Simulation summary

crystal & space group & method & atomisation energy per atom calculated with AFQMC [eV atom⁻¹] & ratio of the correlation contribution to the total cohesive energy [%] \\
\hline
MgAl2Se4 & R-3m & AFQMC on cohesion (with the RPA's size correction) & 3.94 & 35 \\
chalcopyrite cadmium germanium diarsenide & - & AFQMC on cohesion (with the RPA's size correction) & 2.88 & 58 \\